When the (20-21) face of LuNi₅ (P6/mmm, #191) is calculated with DFT-r2SCAN, the workfunction is 4.10 eV.
We ran r2SCAN+rVV10 on CsPdBi (P21/m) and found that its bulk elastic modulus is 20 GPa.